Crystal	System	Method	Remark	Result
Ni(CH₃N(CH₃)CH₂C(CH₃)O)/NiAl(110) (Al/Ni termination)	-	rev-vdW-DF2	-	d(Ni–N) in the adsorbate 1.99 Å; longest C-N bond length in the adsorbate 1.50 Å
Ni(CH3CH(CH3)NCHCHNC(CH3)CH3)(iPr-dad) adsorbed on Ni/Si-terminated NiSi(111) precovered with 13.0 Si per nm²	1.54 nm² cell, iPr-dad: 1,4-diisopropyl-1,4-diazabutadiene	rev-vdW-DF2	the surface itself rearranges; the search may have missed a lower arrangement of the layer	d(Ni–N) in the adsorbate 2.00 Å